DFT results

When amorphous Ti0.9B0.1O1.19N0.51 on GaN is calculated with r2SCAN with hybrid band edges (remark: a learned potential made the glass), the valence band offset E_v(GaN) − E_v(Ti0.9B0.1O1.19N0.51) is -0.121 eV. When the Pd3Be–HfO2 interface is calculated with r2SCAN meta-GGA (remark: a learned potential made the glass; this method failed a lab check: effective work function on HfO₂), the Φ_m,eff is 4.671 eV. We ran r2SCAN+rVV10 with HSE06 band edges on Pnma TaVO5(100) grown on P4_2/mnm TiO2(101) and found that its valence band offset E_v(TaVO5) − E_v(TiO2) is -1.31 eV and its conduction band offset E_c(TaVO5) − E_c(TiO2) is -1.19 eV. We ran HSE06 hybrid DFT on Al in place of In at the interface of TiN(001) on InP(001) (1.43×10¹⁴ per cm²) (remark: an idealized interface; the same calculation in r2SCAN failed its lab check on Si and Ge) and found that its ΔE (substituting for In in bulk InP, relative to the main interface site) is 0.20 eV and its site energy w.r.t. the main interface site (substituting for In, 4th InP atomic layer) is 0.00 eV. We ran r2SCAN meta-GGA on the V–HfSiO4 interface (remark: a learned potential made the glass; this method failed a lab check: effective work function on HfO₂) and found that its Φ_m,eff is 4.165 eV. When a Fm-3m PbSe(110)/F-43m SiGe(110) junction is calculated with r2SCAN+rVV10, the interface separation energy is 1.16 J/m2, the shortest distance across the interface is 2.31 Å and the interfacial dipole is -0.70 eV. We ran r2SCAN+rVV10 on Mo(110) in contact with TaN-ended TaN(0001) (ε-TaN structure) and found that its work of interfacial separation per unit area is 3.88 J/m2, its W_ad (capped at 2γ_metal) is 3.88 J/m2, its wetting angle is 81 degrees and its equilibrium interfacial distance d_0 is 1.91 Å. We ran r2SCAN meta-GGA on Ti3Ir on AlGaN2(10-10) and found that its specific interfacial energy is -0.22 J/m2. When the crystalline Y–HfO2 interface, with 7 interfacial O atoms per nm² is calculated with r2SCAN meta-GGA (remark: a learned potential made the glass), the work function of the metal surface exposed by separating the interface is 3.247 eV and the work of separation W_sep without relaxation is 3.955 J/m2. We ran r2SCAN meta-GGA on amorphous Ti0.6Ca0.4O1.6 on monolayer MoS2 (remark: a learned potential made the glass; this method failed its lab check) and found that its density of the dielectric is 3.216 g/cm^3 and its optical dielectric constant of the insulator is 3.808. When ErAu on 3C-SiC(110) is calculated with r2SCAN with HSE06 band edges (remark: this method failed its lab check; 4f levels left out), the electron barrier height is 0.74 eV and the hole barrier height is 1.48 eV. When Lu0.6B0.4O1.5 on GaN is calculated with r2SCAN with hybrid band edges (remark: a learned potential made the glass; this method failed a lab check: barrier for electrons), the conduction band offset E_c(Lu0.6B0.4O1.5) − E_c(GaN) is 2.671 eV. We ran r2SCAN+rVV10 with HSE06 band edges on I4/mcm Ni2B(101) on I4/mmm KrF2(101) (remark: this method failed a lab check: a barrier's change between two metals on one substrate) and found that its electron barrier height is 0.53 eV and its hole barrier height is 4.11 eV. When a R-3m Ba3V2O8(0001)/Pnna BiNbO4(010) junction is calculated with r2SCAN+rVV10, the interface separation energy is 0.81 J/m2, the shortest distance across the interface is 2.20 Å and the interfacial dipole is -0.56 eV. We ran r2SCAN with HSE06 band edges on YIr2 on ZnSe(110) (remark: this method failed its lab check) and found that its electron barrier height is 0.75 eV and its hole barrier height is 1.54 eV. When Pt(111) in contact with Y2SiO5(−111) (X2 oxyorthosilicate type) is calculated with r2SCAN+rVV10 (remark: this method failed a lab check: a work of adhesion's change between two substrates), the work of interfacial separation per unit area is 1.21 J/m2, the W_ad (capped at 2γ_metal) is 1.21 J/m2 and the wetting angle is 115 degrees. We ran r2SCAN+rVV10 on a Pm-3m KNiF3(100)/R-3m LiCoO2(10-14) junction and found that its interface separation energy is 2.03 J/m2, its shortest distance across the interface is 1.98 Å and its interfacial dipole is -0.01 eV. We ran r2SCAN+rVV10 on a R32 Ni3Se2(10-11)/P6_3/mmc WSe2(0001) junction (remark: this method failed a lab check: work of separation) and found that its interface separation energy is 0.39 J/m2. We ran r2SCAN+rVV10 on F-43m CdSe(110) grown on F-43m InAs(110), coincidence cell 2 (remark: this method missed its lab check) and found that its valence band offset E_v(CdSe) − E_v(InAs) is -0.78 eV and its conduction band offset E_c(CdSe) − E_c(InAs) is 0.11 eV. When the Au2Ga–InGaAs2(001) interface is calculated with r2SCAN with HSE06 band edges (remark: this method failed its lab check), the electron barrier height is 0.10 eV and the hole barrier height is 0.42 eV. When Cmcm ZrSi2(001) on P-3m1 MgBe2N2(10-11) is calculated with r2SCAN+rVV10, the shortest distance across the interface is 2.48 Å and the interfacial dipole is 0.93 eV. We ran r2SCAN meta-GGA on TaRu on InGaAs2(001) and found that its specific interfacial energy is 0.63 J/m2. We ran r2SCAN+rVV10 with HSE06 band edges on ML InSe supported on RhTe2 (remark: this method failed a lab check: a barrier's change between two contacts, against spectra) and found that its electron barrier height is 0.839 eV and its hole barrier height is 1.573 eV. We ran r2SCAN with HSE06 band edges on the crystalline TaWN2–HfO2 interface, with 2 interfacial O atoms per nm² (remark: a learned potential made the glass; doubtful) and found that its hole barrier height is 2.999 eV. When a Pm-3m ScPt3(111)/P3_121 AlAsO4(0001) junction is calculated with r2SCAN+rVV10 (remark: this method failed a lab check: work of separation), the interface separation energy is 1.32 J/m2. We ran r2SCAN with HSE06 band edges on CoAl on AlGaSb2(001) (remark: this method failed a lab check: a barrier's change between two contacts on one III–V crystal; this method failed a lab check: a barrier's change between two nitrides or other such compounds on Si or Ge) and found that its electron barrier height is 0.36 eV and its hole barrier height is 0.49 eV. We ran r2SCAN+rVV10 with HSE06 band edges on the Fm-3m ThGe(100)/Fm-3m K2SnCl6(100) interface (remark: this method failed a lab check: a barrier's change between two metals on one substrate) and found that its electron barrier height is 0.20 eV and its hole barrier height is 3.49 eV. We ran r2SCAN meta-GGA on Zr in place of Mo at the interface of MoSi2(001) on Si(110) (1.59×10¹⁴ per cm²) (remark: the contact is strongly strained; an idealized interface; this method failed its lab check) and found that its energy change on moving from the main interface site to an interstitial site in the bulk of silicon is 4.08 eV, its E(Mo site, 2nd MoSi2 atomic layer) − E(main interface site) is 0.00 eV and its ΔE (substituting for Mo in bulk MoSi2, relative to the main interface site) is 1.64 eV. When a Pnnm Bi2O2S(110)/I4/mmm Ba2PbO4(112) junction is calculated with r2SCAN+rVV10, the interface separation energy is 0.80 J/m2, the shortest distance across the interface is 2.30 Å and the interfacial dipole is 0.35 eV. When Al2Sn2O7 on 3C-SiC is calculated with r2SCAN meta-GGA (remark: a learned potential made the glass; this method failed its lab check), the density of the dielectric is 4.814 g/cm^3 and the optical dielectric constant of the insulator is 3.376. When Cmcm TaB(010) on P4mm PbTiO3(100) is calculated with r2SCAN+rVV10 with HSE06 band edges (remark: this method failed a lab check: a barrier's change between two metals on one substrate), the electron barrier height is 0.31 eV and the hole barrier height is 2.55 eV. When C2/m Al2O3(100) grown on P4_2/nmc Zn3P2(001) is calculated with r2SCAN+rVV10 with HSE06 band edges, the valence band offset E_v(Al2O3) − E_v(Zn3P2) is -5.53 eV and the conduction band offset E_c(Al2O3) − E_c(Zn3P2) is -0.06 eV.